DFT results

compound & symmetry & functional & remark & static dielectric constant \\
\hline
TeS$_2$ & P4$_1$2$_1$2 & PBEsol & doubtful & 50.7 \\